Calculated properties

YSc2In2N5 (Imm2), +1% biaxial strain in the (001) plane by DFT (LDA) => elastic strain energy 3.087 meV/atom, mean in-plane normal stress in the tension-positive convention 4.062 GPa